Calculated properties

rev-vdW-DF2 predicts that the reaction HF* → F* + H* on Mo/Si-terminated tetragonal MoSi2(110) (remark: this method missed its lab check) has an Ea from the adsorbed reactant of 0.37 eV and an apparent activation barrier, referenced to the gas-phase reactant of 0.01 eV.

rev-vdW-DF2 predicts that hydrogen atom transfer from adsorbed 1,3-cyclohexadiene to the Ir(111) surface to leave the adsorbed CH2CHCHCHCHCH ring (chd: 1,3-cyclohexadiene) (remark: this method missed its lab check) has an Ea from the adsorbed reactant of 0.44 eV and an apparent activation barrier, referenced to the gas-phase reactant of -2.09 eV.

rev-vdW-DF2 gives the reaction Ru(chd)* → Ru(cyclo[CH2CHCHCHCHCH])* + H* on Ru/Si-terminated CsCl-type RuSi(110) (chd: 1,3-cyclohexadiene) (remark: this method missed its lab check; the barrier may be too low, as DFT didn't follow the whole path) an Ea from the adsorbed reactant of 0.43 eV.

rev-vdW-DF2 predicts that CH3NCH* → CH3NC* + H* on the Si/Ti-terminated C54-TiSi2(131) surface (lattice parameters a < b < c) (remark: this method missed its lab check) has an Ea from the adsorbed reactant of 0.75 eV.

rev-vdW-DF2 gives the reaction Mo((CH3)3CN)2(N(CH3)2)2* → Mo((CH3)3CN)2(N(CH3)2)* + N(CH3)2* on Mo(321) (remark: this method missed its lab check) an Ea from the adsorbed reactant of 0.18 eV and an apparent activation barrier, referenced to the gas-phase reactant of -4.43 eV.

r2SCAN+rVV10//rev-vdW-DF2 predicts that the splitting of surface-bound SiI into adsorbed iodine and silicon atoms on Cu(111) (remark: the same calculation in rev-vdW-DF2 missed its lab check; the saddle is mainly another motion than the bond's breaking) has an Ea from the adsorbed reactant of 0.22 eV.

r2SCAN+rVV10//rev-vdW-DF2 predicts that the N-transfer step from adsorbed CCN to the Rh(111) surface, CCN* → C2* + N* (remark: the same calculation in rev-vdW-DF2 missed its lab check; the slab's lower magnetic state isn't used) has an Ea from the adsorbed reactant of 2.00 eV.

optB88-vdW//rev-vdW-DF2 predicts that the fragmentation of adsorbed Ru(PF3)3 into Ru(PF3)2 and PF3 adspecies on Al-terminated RuAl(100) (remark: the same calculation in rev-vdW-DF2 missed its lab check; the barrier may be too low, as DFT didn't follow the whole path) has an Ea from the adsorbed reactant of 1.16 eV.